First-principles data

DFT (PBEsol) gives a neutral Ge_{Si} center (next to 3 Ge and 1 Sn) in Sn2Ge3Si3 (P1) (32-site supercell) a mean radial shift ⟨Δr⟩ of the defect's first neighbours (negative if inward) of 0.043 angstrom and a maximum host-atom displacement of 0.046 angstrom.
DFT (PBE) gives PtRh (110) (P4/mmm) (t_film = 7.7 Å) a near-Fermi-level density of states (DOS, window half-width ≈ 0.2 eV) of 1.596 states/eV per atom.
r2SCAN+rVV10 gives a P_{O} center (site 2 of 2) in layered MnLi2O3 (C2/m) (substituted fraction x = 1/18) (remark: doubtful: it includes the strain energy of another functional's geometry) a ΔE_sub of 7.05 eV.
When CoAl (Pm-3m) is measured, a = 2.855 Å (CsCl type) and the density is 6.14 g/cm³ (B2, from lattice parameters). DFT-LDA gives B2 CoAl (Pm-3m) a lattice parameter along the a axis of 2.794 angstrom, a density of 6.540 g/cc, an avg. NN distance rNN of 2.420 angstrom and a min. internuclear distance of 2.420 angstrom.